First-principles data

crystal & space group & method & remark & density of states within about 0.4 eV of the Fermi level [states/eV per atom] & largest spin moment on one atom [μB] \\
\hline
MnNi5Al & P4/mmm, #123 & TM & not the ground state & 1.040 & 2.919 \\